At the scalar-relativistic r2SCAN level, an isolated pair of neutral Sb and Te atoms (lowest electronic state found, spin-unrestricted) shows a net unpaired electron count at an internuclear distance of 0.35 Å of 1, a net unpaired electron count at an internuclear distance of 0.4 Å of 1, a net unpaired electron count at an internuclear distance of 0.45 Å of 1, a net unpaired electron count at an internuclear distance of 0.5 Å of 1, a net unpaired electron count at an internuclear distance of 0.6 Å of 1 and a net unpaired electron count at an internuclear distance of 0.7 Å of 5.
At the DFT (r2SCAN) level, an O atom (bonded to 1 Ga and 3 Zn; 3.86 Å from the defect) at an O vacancy holding one H (charge +1; as H on metal; the missing O was bonded to 2 In and 2 Ga; nearest metals Ga at 1.8 Å, In at 2.1 Å, Ga at 2.3 Å, In at 2.5 Å and In at 3.6 Å) in a-InGaZnO<sub>4</sub> (cooling rate 270 K/ps) (remark: such values missed their lab check; a learned potential made the glass) shows a C_Q (e²qQ/h) of ¹⁷O of 2.65 MHz and an electric field gradient asymmetry parameter of 0.76.
At the harmonic transition-state theory on RPBE//rev-vdW-DF2 level, the reaction Ru(dmbd)* → Ru* + dmbd* on Ru(0001) (dmbd: 2,3-dimethylbutadiene) (remark: DFT didn't follow the whole path) shows a log10(k<sub>f</sub>/s⁻¹) at 200 °C of -4.0, a log10(k<sub>f</sub>/s⁻¹) at 300 °C of -1.3, a log10(k<sub>f</sub>/s⁻¹) at 400 °C of 0.5 and a log10 of the backward rate constant in site⁻¹ s⁻¹ at 300 °C and unit coverages of 4.8.
According to ωB97M-V//ωB97X-D3(BJ), gaseous Zr(NHMe)4 (name: tetrakis(methylamido)zirconium) (remark: more diffuse functions might bind the anion more; the ion is at best metastable) has a Zr-centred 4d character of the orbital holding the additional electron in the structurally relaxed anion of 50 %, a Zr-centred 5s character of the orbital holding the additional electron in the structurally relaxed anion of 24 %, a N-centred 2p character of the orbital holding the additional electron in the structurally relaxed anion of 4 %, a fraction of the relaxed anion's excess-electron orbital outside the occupied free-atom shells of 16 % and an excess-electron orbital RMS radius (optimised anion) of 2.6 Å.
At the rev-vdW-DF2 level, CH<sub>2</sub>C(O)O adsorbed on the Rh (211) facet shows a Bader net charge Q<sub>ads</sub> of -0.75 e, a ΔΦ<sub>ads</sub> at an area of 1.07 nm² per adsorbate of 0.08 eV and an ω<sub>max</sub> of the adsorbate (harmonic) of 3051 cm-1.
At the DFT (LDA) level, O-deficient, Pr-doped monoclinic HfO<sub>2</sub> (P21/c), 12.5% of cation sites holding Pr and 3.12% of O sites empty for charge neutrality (fully relaxed, single Hf<sub>28</sub>Pr<sub>4</sub>O<sub>62</sub> SQS) shows an average low-frequency dielectric constant at constant strain of 17.9, a lowest principal clamped static permittivity ε^S of 15.3, an intermediate principal value of the clamped static dielectric tensor of 18.4 and a largest principal static relative permittivity ε^S of 19.9.
According to optB88-vdW//PBE0-D3(BJ), the gas-phase reaction Ni(Me-amd)2 → Ni(CH3NCNCH3)(Me-amd) + CH3 (Me-amd: N,N'-dimethylacetamidinate) (remark: not checked against measurements) has a reaction enthalpy Δ<sub>r</sub>H at T = 298 K of 319.3 kJ mol⁻¹.
According to HSE06 on r2SCAN geometries, an O atom (bonded to 1 In and 3 Zn; 2.95 Å from the defect) at interstitial H (charge +1; as a hydroxyl; nearest metals Zn at 2.6 Å, In at 2.8 Å, Zn at 2.8 Å, In at 2.9 Å and Ga at 3.0 Å) in amorphous In-Ga-Zn oxide (In:Ga:Zn = 5:1:3) (remark: such values missed their lab check; a learned potential made the glass; includes a lasting rearrangement of the glass) has a C_Q (e²qQ/h) of ¹⁷O of 1.89 MHz.
According to HISS, Pt<sub>Si</sub> in alpha-quartz silicon dioxide (P3<sub>2</sub>21) (spin state with total moment 1 μB for defect charge -3 and 0 μB for defect charge -4) (remark: one charge is never the lowest (negative U); an unsure charge correction; one vibration describes it poorly; such barriers missed their lab check, and real ones can be far lower) has a classical activation energy for electron capture at charge -3, from the CC diagram of 0.04 eV and a Marcus electron-capture barrier, q = -3 of 0.04 eV.
According to RPBE, B at the Σ5 symmetric tilt grain boundary with [001] tilt axis and (210) GB plane in bcc Mo (A = 0.89 nm² per solute) (remark: only its sign in r2SCAN was checked against measurements) has a free-surface minus interface segregation energy per solute atom (Rice-Wang, negative = embrittling), with the solute at its as-cleaved surface site of 0.37 eV.
At the PBE0-D3(BJ)//ωB97X-D3(BJ) level, the gas-phase ligand exchange RhCp(CO)2 + AlH3 → RhH(CO)2 + AlH2Cp (remark: not checked against measurements) shows an enthalpy change of the reaction at 298 K of 86.6 kJ mol⁻¹.
According to DFT (PBEsol), a 4-atom Ti cluster on TiN(111), with a full layer of O in the places of the next N (lowest form found, unreacted with the surface) (remark: the same calculation in r2SCAN+rVV10 missed its lab check; rests on an intact structure that is metastable against reacting with the surface; its magnetic state differs between methods; an idealized termination) has an energy gain per atom on clustering of isolated adatoms (positive if clustering is favorable) of -0.75 eV, an adatom detachment energy (one atom, final state an isolated adatom) of -1.06 eV, a formation energy per atom relative to the bulk metal of 0.24 eV, an average energy per atom needed to remove all atoms of the cluster from the surface to vacuum as free atoms of 5.58 eV and an energy required to break up into separate 2- and 2-atom clusters on the surface of -0.91 eV.
According to DFT (r2SCAN), an O atom (bonded to 4 In; 2.92 Å from the defect) at an O vacancy holding one H (charge +1; as H on metal; the missing O was bonded to 3 In; nearest metals In at 1.9 Å, In at 2.0 Å, In at 2.9 Å, In at 3.6 Å and In at 3.7 Å) in non-crystalline In<sub>2</sub>O<sub>3</sub> (remark: not checked against measurements; a learned potential made the glass; without the cell's charged background, about 0.2 eV higher per unit of positive charge; with the core hole its sign may differ) has an initial-state chemical shift of the O 1s binding energy from its mean in the defect-free film of 0.04 eV and an initial-state O 1s core-level binding energy shift relative to the same atom in the defect-free structure of 0.08 eV.
According to ωB97X-D3(BJ), gaseous GaH3(PMe3)⁻ (doublet, in loosely held pieces, anion of: trihydrido(trimethylphosphine)gallium) (remark: the ion is at best metastable) has a zero-point vibrational energy of 3.577 eV.
At the HSE06 at r2SCAN's lattice level, As on Si's site next to interstitial C in diamond cubic Si (Fd-3m) (charge +1, C1 symmetry) shows a mean C–Si distance over 2 neighbors of the defect C atom in a 64-site cell with one k-point of 1.757 Å.
At the DFT (r2SCAN) level, an O atom (bonded to 1 Ga and 2 Zn; 2.93 Å from the defect) at an O vacancy (charge 0; the missing O was bonded to 2 Ga and 1 Zn; nearest metals Ga at 1.6 Å, Ga at 1.7 Å, Zn at 1.8 Å, Ga at 3.7 Å and Zn at 3.9 Å) in amorphous indium gallium zinc oxide with an atomic ratio of In:Ga:Zn = 1:3:2 (remark: not checked against measurements; a learned potential made the glass; with the core hole its sign may differ) shows an initial-state chemical shift of the O 1s binding energy from its mean in the defect-free film of -0.68 eV and an initial-state O 1s core-level binding energy shift relative to the same atom in the defect-free structure of 0.03 eV.
According to B3LYP-D4/C-PCM, the first transition state for H<sub>3</sub>PO<sub>4</sub>-assisted hydrolysis of the Si–N bond in the silicon nitride cluster model Si(NHSiH<sub>3</sub>)(NH<sub>2</sub>)<sub>2</sub>-NHSiH<sub>3</sub> in aqueous solution (3 further explicit waters, etchant at 1 mol/L, associative path; at this point: Si-O forms) has a length of the Si–N bond to the leaving group of 1.694 Å, an imag. freq. (abs. value) of 46 cm-1, a forming Si–O bond distance of 2.708 Å and an entering group–reaction centre–leaving group angle of 81 degrees.
At the hybrid DFT (HSE06) level, Cr<sub>Ta</sub> in anosovite-type tantalum(V) nitride (8f Wyckoff site, 6 N neighbours, mean distance 2.09 Å) shows a d<sub>min</sub>(Cr–N), q = +1 of 1.60 Å, an off-center displacement of Cr (charge state +1) of 0.23 Å, a d<sub>min</sub>(Cr–N), q = 0 of 1.60 Å, an off-center displacement of Cr (charge state 0) of 0.17 Å, a d<sub>min</sub>(Cr–N), q = -1 of 1.88 Å and an off-center displacement of Cr (charge state -1) of 0.10 Å.
According to r2SCAN+rVV10, WOCl<sub>4</sub> on a β-Si<sub>3</sub>N<sub>4</sub>(0001) substrate with NH<sub>2</sub> and NH areal densities of 6.0 and 6.0 nm⁻², respectively (coverage 0.67 × 10¹⁴ cm⁻², molecular state) (remark: not checked against measurements; the gap nearly closes, so it's sensitive to the cell and method) has an adsorption energy (negative if bound) of -1.27 eV.
At the r2SCAN+rVV10 level, P42/nmc tetragonal ZrO<sub>2</sub>, La on 6.25% of cation sites, compensating O vacancies on 1.56% of O sites (epitaxial constraint: polar phase (001), biaxial strain -1%, orientation of lowest energy for this phase, 1 SQS, Zr<sub>30</sub>La<sub>2</sub>O<sub>63</sub>) shows a calculated density of 6.147 g/cm^3 and an effective IR-active phonon frequency of 212 cm-1.
According to scalar-relativistic Hartree-Fock, an isolated pair of neutral S and Zn atoms (lowest electronic state found, relative to the separate atoms) (remark: not checked against measurements) has an interaction energy ΔE<sub>int</sub> at 1.1 Å of 43.19 eV, an interaction energy ΔE<sub>int</sub> at 1.2 Å of 28.47 eV, an interaction energy ΔE<sub>int</sub> at 1.3 Å of 18.55 eV, an interaction energy ΔE<sub>int</sub> at 1.4 Å of 11.81 eV, an interaction energy ΔE<sub>int</sub> at 1.5 Å of 7.263 eV and an interaction energy ΔE<sub>int</sub> at 1.6 Å of 4.258 eV.
At the r2SCAN on r2SCAN+rVV10 geometries level, the reaction Si-N + NH3 → Si-NH2 + H-N of one molecule with one Si-N bond in glassy Si<sub>2</sub>N<sub>2</sub>O (bond with min. E<sub>TS</sub> among those tested) (remark: barely checked against measurements; a learned potential made the glass; probably about 0.2 eV too low, to judge by coupled cluster on molecules) shows an E<sub>a</sub> (from the molecule's lowest state next to the bond) of 0.43 eV.
At the ωB97M-V//ωB97X-D3(BJ) level, the gas-phase dissociative ionization e⁻ + SiMe3(OMe) → SiMe3⁺ + OCH3 + 2 e⁻ (remark: not checked against measurements) shows a thermochemical threshold E<sub>th</sub>(0 K) of 11.12 eV.
According to PBE0-D3(BJ)//ωB97X-D3(BJ), the gas-phase dissociative ionization e⁻ + As(NMe2)2 → As(NMe2) + NMe2⁺ + 2 e⁻ (remark: not checked against measurements; a ground state's spin is unsure; the ion is taken intact, though it has a lower isomer) has a thermochemical threshold E<sub>th</sub>(0 K) of 10.95 eV.